{"formula": "CuScS2", "sg": "P3m1", "case": "Cu on the Sc site", "xc": "r2SCAN with HSE06 band edges", "remark": "further charges may be stable", "(-2/-1) thermodynamic transition level above the valence band edge [eV]": 0.35, "(-2/-1) thermodynamic transition level below the conduction band edge [eV]": 1.54}
{"formula": "hexagonal La2O3", "sg": "P-3m1", "case": "N on O's site next to Sr on La's site", "xc": "HSE", "remark": "the host may rearrange around N_O–Sr_La(+4); N_O–Sr_La(+4) may not be converged", "metastable (+4/+5) thermodynamic transition level above the valence band edge [eV]": 0.29, "metastable (+4/+5) thermodynamic transition level below the conduction band edge [eV]": 5.02}